## C2H5(ads) on Rh(111) (1.9 CH3C5H4/nm² preadsorbed), slab cell with a surface area of 1.57 nm²
RPBE//rev-vdW-DF2 results
remark: the same calculation in rev-vdW-DF2 missed its lab check on clean surfaces
formation energy (against CH4(g) and H2(g)): 1.94 eV

## o-Hf0.5Zr0.5O2(100) on a-SiO2, Hf atom (bonded to 6 O at 2.02 to 2.16 Å; 2.3 Å from the defect's centre; 6.5 Å into the orthorhombic Hf0.5Zr0.5O2 from the interface) at an O vacancy (charge +2; 5.9 Å into the orthorhombic Hf0.5Zr0.5O2 from the interface) in a stack
PBEsol ΔSCF on HSE06 geometries results
remark: atoms' shifts narrowly missed their lab check; one small model of the interface; the alloy is an ordered stand-in; the frozen core made Hf's shifts 21% too large in test molecules
core-level Hf 4f binding-energy shift (relative to the same atom without the defect): 0.25 eV
initial-state part of the Hf 4f shift (relative to the same atom without the defect): 0.27 eV
final-state (screening) part of the Hf 4f shift (relative to the same atom without the defect): -0.02 eV

## α-Al2O3 [R-3c], interstitial Ag, charge 0, spin 1/2, about C3 symmetry, nucleus: O with 3 Al at 1.80 to 1.90 Å and 1 Ag at 2.22 Å, 2.46 Å from the atom with the most spin, mean of 3 alike
HSE06 hybrid DFT results
remark: this charge is never the stable one
principal ¹⁷O hyperfine value (smallest in size): -134 MHz
principal ¹⁷O hyperfine value (middle in size): -135 MHz
principal ¹⁷O hyperfine value (largest in size): -182 MHz
core-polarization part of the isotropic ¹⁷O hyperfine coupling: 10.9 MHz

## reaction Ni(tmeda)Cl2* + O* → Ni(CH3N(CH3)CH2CHN(CH3)CH3)Cl2* + OH* on Ni(111), tmeda: tetramethylethylenediamine
harmonic transition-state theory on RPBE//rev-vdW-DF2 results
remark: the barrier may be far too high, as the path may not begin at the reactant's lowest pose; only an estimate, as no saddle converged
log10 of the forward rate constant in s⁻¹ (200 °C, per site at unit coverages): -11.2
log10 of the forward rate constant in s⁻¹ (300 °C, per site at unit coverages): -7.0
log10 of the forward rate constant in s⁻¹ (400 °C, per site at unit coverages): -4.1
log10 of the backward rate constant in s⁻¹ (300 °C, per site at unit coverages): -5.5

## O diffusion along the coincidence interface of Mo(110) with TiN(001), coincidence-site match of 12:10 surface cells, θ = 26.2°, TiN strain -1.9%, -4.1%
r2SCAN meta-GGA results
remark: this method missed its lab check; an idealized interface
energy of the substitutional O above the most stable state of O there: 1.19 eV
energy of the interstitial O above the most stable state of O there: 0.00 eV

## bare θ-TaN(0001), ending in Ta, surface Ta atom (bonded to 3 N, and to Cl of the adsorbate; level with the adsorbate-free surface's top heavy atom; one of 6 alike) beside reacted MoCl5 (split into Cl2Mo (on Ta) and 3 × Cl (on Ta)), at a coverage of 1.12/nm²
RPBE ΔSCF on r2SCAN+rVV10 geometries results
remark: its lab check passed, but had no case like this; the surface is metastable, as it has a lower form; its calibration, in a metal, may not carry over; other products may be lower
core-level Ta 4f7/2 binding energy (from the Fermi level, calibrated to one measured line): 22.88 eV

## β-Ga2O3 [C2/m], Zn on Ga's site next to interstitial H, charge +1, spin 1/2, on the Ga site with 4 O at a mean 1.84 Å, about C1 symmetry, nucleus: Ga with 4 O at 1.82 to 1.87 Å, 3.25 Å from the atom with the most spin
PBEsol on HSE06 geometries results
quadrupole coupling eQVzz/h of ⁶⁹Ga: 19.4 MHz
net spin on the atom (in its Voronoi cell): -0.001 electrons

## (0001)-oriented β-Si3N4 covered by NH2 and NH species at respective areal densities of 6.0 and 6.0 per nm², etch step (*N)TiF3 + HCl(g) → *NH + TiClF3(g) (HCl breaking the last Ti-N back bond; once the site has reacted with 2 HF; Ti in place of the reacting Si atom; the site also has a dative bond to *NH; the site also has a dative bond to *NH2), A_cell = 1.50 nm²
RPBE//r2SCAN+rVV10 results
remark: r2SCAN+rVV10 missed its lab check on barriers; a higher saddle may lie on the way; a lower path may exist; the reference surface relaxed to a lower form
transition-state energy (relative to the separated reactants): 3.25 eV
reverse barrier (from the adsorbed products): 3.26 eV

## amorphous In-Ga-O with In:Ga = 1:2, O atom (bonded to 1 In and 2 Ga; 3.13 Å from the defect) at interstitial H (charge -1; as a hydroxyl; nearest metals Ga at 2.5 Å, Ga at 2.6 Å, In at 2.6 Å, Ga at 2.8 Å and In at 2.8 Å)
HSE06 on r2SCAN geometries results
remark: such values missed their lab check; a learned potential made the glass; metals trap two of the electrons, and in HSE06 such forms are almost never as stable as charge +1; includes a lasting rearrangement of the glass
quadrupole coupling C_Q of ¹⁷O: 4.78 MHz

## amorphous InGaZnO4 quenched at 3 K/ps, Zn atom (neighbours O at 1.91, 1.96 and 2.11 Å; H at 1.56 Å; nearest metal Ga at 2.88 Å; 1.56 Å from the defect) at an O vacancy holding one H (charge -1; as H on metal; the missing O was bonded to 1 In, 1 Ga and 1 Zn; nearest metals Ga at 1.6 Å, In at 1.9 Å, Zn at 1.9 Å, Ga at 3.2 Å and In at 3.5 Å)
r2SCAN meta-GGA results
remark: not checked against measurements; a learned potential made the glass; metals trap two of the electrons, and in HSE06 such forms are almost never as stable as charge +1; includes a lasting rearrangement of the glass; without the cell's charged background, about 0.2 eV higher per unit of positive charge; with the core hole its sign may differ
initial-state Zn 1s binding-energy shift (relative to its element's mean in the defect-free film): 0.54 eV
initial-state Zn 1s binding-energy shift (relative to the same atom without the defect): 0.46 eV

## oxidation of the Si-Si linkage in Si(SiH3)(OH)2-SiH3 (a molecular model of silicon) in aqueous media with H2O2 as the oxidant, explicit solvation by 6 extra waters, 1 molar etchant, oxidation in more than one elementary step
PBE0-D3(BJ)/SMD//B3LYP-D4 results
remark: this method missed its lab check
Gibbs energy of the reactant complex relative to the separated reactants (25 °C): 9.6 kJ/mol
Gibbs energy of the intermediate relative to the separated reactants (adduct, 25 °C): 62.9 kJ/mol
Gibbs energy of the second transition state relative to the separated reactants (Si-O forms, Si-Si breaks, O-O breaks and H transfer, 25 °C): 74.3 kJ/mol
Gibbs energy of the product complex relative to the separated reactants (25 °C): -514.3 kJ/mol

## amorphous In-Zn-O with In:Zn = 2:1, In atom (with a share of the trapped electrons; neighbours O at 2.08, 2.15, 2.19 and 2.35 Å; nearest metal In at 2.93 Å; 2.26 Å from the defect) at interstitial H (charge -1; as a hydroxyl; nearest metals Zn at 2.2 Å, In at 2.3 Å, In at 2.4 Å, In at 2.6 Å and Zn at 2.7 Å)
r2SCAN meta-GGA results
remark: a learned potential made the glass; it may ionize in a larger cell; metals trap two of the electrons, and in HSE06 such forms are almost never as stable as charge +1; includes a lasting rearrangement of the glass
gain of s electrons in the atom's sphere (relative to the same atom without the defect): 0.18

## Zr diffusion along the Σ3 (111)[1-10] symmetric tilt grain boundary in fcc Cu
RPBE results
remark: the same calculation in r2SCAN missed its lab check
activation energy including any defect formation (along [1-10]): 1.33 eV
activation energy including any defect formation (along [11-2]): 1.33 eV
activation energy in the easiest direction minus the bulk's: -0.05 eV
activation energy in the easiest direction minus the bulk's, plus the segregation energy: -0.02 eV

## bare Pd(111), surface Pd atom (bonded to 9 Pd, and to F of the adsorbate; level with the adsorbate-free surface's top heavy atom; one of 3 alike) beside the adsorbed product of the step WF6 → WF5* + F*, coverage 0.95 per nm²
r2SCAN+rVV10 results
remark: the product may have lower forms
shortest bond length Pd-Pd: 2.68 Å
longest bond length Pd-Pd: 2.86 Å
bond length Pd-F (to the adsorbate): 2.22 Å

## amorphous In-Ga-Zn oxide (In:Ga:Zn = 1:3:2), O atom (neighbours Zn at 1.99 Å (which has 4 O), Zn at 2.03 Å (4 O), In at 2.11 Å (5 O), In at 2.12 Å (5 O); 2.42 Å from the defect) at interstitial H (charge -1; as H on metal; nearest metals Zn at 1.8 Å, In at 2.0 Å, Zn at 2.6 Å, Ga at 2.8 Å and Ga at 2.9 Å)
HSE06 ΔSCF on r2SCAN geometries results
remark: not checked against measurements; a learned potential made the glass; usually not the lowest form at this charge; without the cell's charged background, about 0.2 eV higher per unit of positive charge
core-level O 1s binding-energy shift (relative to its element's mean in the defect-free film): -0.86 eV

## amorphous La2Si2O7, one He atom, at one cell's lowest site, centred 2.55 Å from the nearest atom of the undisturbed glass, closest contact He to O 2.59 Å
rev-vdW-DF2 on r2SCAN+rVV10 geometries results
remark: not checked against measurements; a learned potential made the glass
solution energy (from the free gas, negative if bound): 0.09 eV

## the reaction Pt(CH2CHCH2)2* → Pt(CH2CHCH2)(CH2CHCH)* + H* on Si-terminated PtSi(011) (axes b < a < c) precovered with 5.7 Cl per nm², 1.58 nm² cell
harmonic transition-state theory on r2SCAN+rVV10//rev-vdW-DF2 results
remark: the same calculation in rev-vdW-DF2 missed its lab check on clean surfaces' barriers; the layer rearranges into a higher form than its reference, and a lower one may exist; the barrier may be too low, as DFT didn't follow the whole path; may be too fast, as any rise to the separated fragments isn't counted
log10 of the forward rate constant in s⁻¹ (200 °C): 3.4
log10 of the forward rate constant in s⁻¹ (300 °C): 5.0
log10 of the forward rate constant in s⁻¹ (400 °C): 6.2
log10 of the reaction probability per collision from the gas (300 °C, if the layer doesn't block it): -7.2

## loss of H⁺ from the neutral complex [Ge(H2PO4)2(OH)2(H2O)] to give [Ge(H2PO4)2(OH)3]⁻ in water, ligand, in any protonation state: phosphate
DLPNO-CCSD(T)/CBS//B3LYP-D4 plus ωB97M-V/SMD solvation with no outer waters and a literature proton hydration energy results
remark: the same calculation in ωB97M-V/SMD missed its lab check; the method's mean absolute error on like measurements is 4.4 log units
pKa at 25 °C: -2.9

## Zr(NMe2)4 adsorbed on bare monoclinic HfO2(001), undissociated, 0.95 molecules/nm²
r2SCAN+rVV10 results
remark: partly dissociated, with a bond stretched by over 18%; the clean slab may have lower forms
shortest bond from adsorbate N to surface Hf: 2.14 Å
shortest bond from adsorbate Zr to surface O: 2.19 Å
largest change in Zr-N bond length on adsorption: 0.398 Å
largest change in C-N bond length on adsorption: 0.042 Å

## reaction Ir(CH2CHCHCH2)(Cp)* + O* → Ir(CH2CHCHCH2)* + cyclo[CH(O)CHCHCHCH]* on Ir(211) precovered with 7.7 O per nm², slab cell with a surface area of 1.82 nm²
harmonic transition-state theory on rev-vdW-DF2 results
remark: this method missed its lab check on clean surfaces' barriers; the path's real top is probably higher; only an estimate, as no saddle converged; may be too fast, as any rise to the separated fragments isn't counted
log10 of the forward rate constant in s⁻¹ (200 °C, per site at unit coverages): -17.9
log10 of the forward rate constant in s⁻¹ (300 °C, per site at unit coverages): -12.4
log10 of the forward rate constant in s⁻¹ (400 °C, per site at unit coverages): -8.5

## wurtzite ZnO [P63mc], P on O's site, net spin 1 μB at charge +2 and 0 μB at charge +1
HSE06 + one-dimensional multiphonon theory results
remark: one charge is never the lowest (negative U); other routes probably dominate; such values missed their lab check badly, and real capture can be far faster
direct multiphonon capture cross-section at 300 K (electron capture at charge +2): 6.6e-17 cm²
direct multiphonon capture cross-section at 150 K (electron capture at charge +2): 4.9e-17 cm²
direct multiphonon capture cross-section at 450 K (electron capture at charge +2): 8.4e-17 cm²
direct multiphonon capture coefficient at 300 K (electron capture at charge +2): 1.5e-09 cm³/s
activation energy of the capture cross-section near 300 K (electron capture at charge +2): 0.02 eV

## α-quartz SiO2(0001), geminal silanol density 9.7 nm⁻², loaded with 2.8 nm⁻² HF, one impact of a neutral 50 eV Ar atom, incident along the normal, on a line that passes 1.49 Å from H 2.4 Å above the top and 1.65 Å from O 1.6 Å above the top, slab at 0 K, depths below the host's highest atom, negative above it
r2SCAN molecular dynamics results
remark: one trajectory, not a mean
depth of the projectile (at 0.8 fs): -4.97 Å
depth of the projectile (at 5 fs): -4.32 Å
depth of the projectile (at 9.2 fs): -3.67 Å
depth of the projectile (at 13.4 fs): -3.02 Å
depth of the projectile (at 17.6 fs): -2.39 Å
depth of the projectile (at 22 fs): -1.76 Å

## cubic CaF2 [#225], substitutional strontium on the calcium site, atoms exchanged with reservoirs of the pure elements
HSE06 hybrid DFT results
remark: not checked against measurements
formation energy with Fermi level in mid gap: 0.23 eV
most stable charge with Fermi level in mid gap: 0.00 e
formation energy with Fermi level at valence band top (charge 0): 0.23 eV

## GaN(11-20) (clean surface), reaction C3H8(g) → CH(CH3)2* + H* (dissociative adsorption; CH(CH3)2 goes to the Ga atom and H to the N atom) at two bonded surface atoms (bare Ga and bare N), A_cell = 1.14 nm²
r2SCAN+rVV10 results
length of the new C-Ga bond in the product: 1.99 Å
length of the new H-N bond in the product: 1.02 Å